Computed values

According to the study of adsorption in BEEF-vdW (on RPBE's structures), a (0001) slab of 1T-platinum ditelluride has a BEEF-vdW ensemble spread of the O* binding energy of 0.07 eV, a BEEF-vdW ensemble standard deviation of the OOH adsorption energy of 0.36 eV and a σ_BEEF-vdW(ΔE_ads(O) − ΔE_ads(OOH)) of 0.30 eV. At the the study of adsorption in BEEF-vdW (on RPBE's structures) level, a (0 0 1) slab of AgRe2Ti3 (space group P4/mmm, #123) shows a BEEF-vdW ensemble spread of the O* binding energy of 0.29 eV, a BEEF-vdW ensemble standard deviation of the OOH adsorption energy of 0.33 eV and a σ_BEEF-vdW(ΔE_ads(O) − ΔE_ads(OOH)) of 0.21 eV. At the the study of adsorption in BEEF-vdW (on RPBE's structures) level, a (0 0 1) slab of FeDySi (space group P4/nmm, #129) shows a BEEF-vdW ensemble spread of the O* binding energy of 0.30 eV, a BEEF-vdW ensemble spread of the C* binding energy of 0.30 eV and a spread of the difference between the C* and O* binding energies across the BEEF-vdW ensemble of 0.35 eV. According to the study of adsorption in BEEF-vdW (on RPBE's structures), a (0 1 0) slab of B33 NiZr has a BEEF-vdW ensemble spread of the O* binding energy of 0.27 eV. At the the study of adsorption in BEEF-vdW (on RPBE's structures) level, a (0 1 0) slab of Cu3Sr2O5 (space group Cmmm, #65) (slab: large) shows a BEEF-vdW ensemble spread of the O* binding energy of 0.14 eV. At the the study of adsorption in BEEF-vdW (on RPBE's structures) level, a (1 0 4) slab of Ni3Fe5 (space group P4/mmm, #123) (slab: large) shows a BEEF-vdW ensemble spread of the O* binding energy of 0.21 eV. According to the study of adsorption in BEEF-vdW (on RPBE's structures), a (1 1 0) slab of inverse Heusler CoFe2Si (space group F-43m, #216) has a BEEF-vdW ensemble spread of the O* binding energy of 0.20 eV, a BEEF-vdW ensemble spread of the C* binding energy of 0.35 eV and a spread of the difference between the C* and O* binding energies across the BEEF-vdW ensemble of 0.37 eV. At the the study of adsorption in BEEF-vdW (on RPBE's structures) level, a (2 2 1) slab of Ti8C3N2 (space group C2/m, #12) shows a BEEF-vdW ensemble spread of the O* binding energy of 0.49 eV. According to the study of adsorption in BEEF-vdW (on RPBE's structures), a (0001) slab of CoFe2Lu (space group R-3m, #166) has a BEEF-vdW ensemble spread of the O* binding energy of 0.19 eV, a BEEF-vdW ensemble spread of the C* binding energy of 0.36 eV and a spread of the difference between the C* and O* binding energies across the BEEF-vdW ensemble of 0.42 eV. At the the study of adsorption in BEEF-vdW (on RPBE's structures) level, a (0 4 1) slab of Ni5Mn2Ge (space group Pbam, #55) shows a BEEF-vdW ensemble spread of the O* binding energy of 0.25 eV. According to the study of adsorption in BEEF-vdW (on RPBE's structures), a (0 0 1) slab of MnYB (space group P4/nmm, #129) has a BEEF-vdW ensemble spread of the O* binding energy of 0.35 eV. According to the study of adsorption in BEEF-vdW (on RPBE's structures), a (0 0 1) slab of Pd7Se4 (space group P21212, #18) has a BEEF-vdW ensemble spread of the O* binding energy of 0.34 eV, a BEEF-vdW ensemble standard deviation of the OOH adsorption energy of 0.48 eV and a σ_BEEF-vdW(ΔE_ads(O) − ΔE_ads(OOH)) of 0.17 eV.